First-principles data

With HSE06, we obtain for Ta substituting for Zn (TaZn) in ordered Mg0.25Zn0.75Se (space group P-43m) (alloy with ordered site occupancies) a highest stable charge of 3 e and a lowest stable charge of 0.00 e.
With HSE06, we obtain for interstitial Pt (Pt(i)) in cristobalite-like GeSe2 (space group I-42d) (remark: a lower state may be missing; a further charge may be stable; this method missed its lab check) a highest stable charge of 2 e and a lowest stable charge of -2 e.
Calculations on Cd substituting for As (CdAs) in monoclinic As2Te3 (at the 4i position with 6 Te nearest neighbours at 2.87 Å on average) with r2SCAN+rVV10 with HSE06 band edges (remark: this method missed its lab check) yield a highest stable charge of 0.00 e and a lowest stable charge of -1 e.
Calculations on interstitial Si (Si(i)) in α-SnO (space group P4/nmm) with HSE06 (remark: a lower state may be missing; this method missed its lab check) yield a highest stable charge of 2 e.
With HSE06, we obtain for interstitial Li (Li(i)) in ordered In0.25Al0.75P (space group P-43m) (alloy with ordered site occupancies) (remark: a lower state may be missing; this method missed its lab check) a highest stable charge of 1 e and a lowest stable charge of 0.00 e.
Calculations on Er on Y's site in YAl3N4 (space group Cm) (an ordered alloy) with r2SCAN with HSE06 band edges yield a highest stable charge of 1 e and a lowest stable charge of 0.00 e.
Calculations on Ru on Al's site in GaAl3P4 (space group P-43m) (an ordered alloy) with DD-RSH-CAM yield a highest stable charge of 1 e.
Calculations on Pd substituting for Zn (PdZn) in ordered Mg0.5Zn0.5Se (space group P-4m2) (alloy with ordered site occupancies) with r2SCAN+rVV10 with HSE06 band edges yield a highest stable charge of 1 e.
Calculations on Bi substituting for Cd (BiCd) in wurtzite CdS with HSE06 (remark: a further charge may be stable) yield a highest stable charge of 1 e and a lowest stable charge of 0.00 e.
With DD-RSH-CAM, we obtain for Cd substituting for Sb (CdSb) in orthorhombic Sb2Se3 (space group Pnma) (Wyckoff 4c, CN = 6 (Se), d_avg = 2.95 Å) (remark: this method missed its lab check) a highest stable charge of 1 e and a lowest stable charge of -1 e.
With r2SCAN with HSE06 band edges, we obtain for Ba substituting for Ga (BaGa) in ordered Ga0.875Al0.125As (space group F-43m) (ordered alloy, 24g Wyckoff site, 4-fold As coordination, average bond length 2.46 Å) (remark: this method missed its lab check) a highest stable charge of 1 e and a lowest stable charge of -1 e.
Calculations on interstitial Cl (Cl(i)) in ordered AlSb0.5As0.5 (space group P-4m2) (alloy with ordered site occupancies) with DD-RSH-CAM (remark: a lower state may be missing; this method missed its lab check) yield a highest stable charge of 1 e and a lowest stable charge of -1 e.
Calculations on interstitial Mn (Mn(i)) in rhombohedral Sb2Te3 (space group R-3m) with r2SCAN+rVV10 with HSE06 band edges (remark: a lower state may be missing; a further charge may be stable; this method missed its lab check) yield a highest stable charge of 2 e and a lowest stable charge of 1 e.
Calculations on interstitial As (As(i)) in ordered Ga0.75Al0.25P (space group P-43m) (alloy with ordered site occupancies) with DD-RSH-CAM (remark: a lower state may be missing; a charge may not be stable; the guest may have taken a host atom's site; a further charge may be stable; this method missed its lab check) yield a highest stable charge of 3 e.
With HSE06, we obtain for Ir substituting for Ti (IrTi) in tetragonal TiBaO3 (remark: the perfect host is probably unstable at 0 K; a charge may not be stable) a highest stable charge of 3 e.
Calculations on Fe on Al's site in YAG (Y3Al5O12) (space group Ia-3d) (on the 24d site with 4 O neighbours at a mean 1.77 Å) with DD-RSH-CAM (remark: the carriers may be the host's own; a charge may not be stable; a further charge may be stable; this method missed its lab check) yield a highest stable charge of 3 e.